DFT results

SbGa<sub>3</sub>S<sub>4</sub>Te<sub>2</sub> (Cm) by PBEsol → volume 26.9 Å³/atom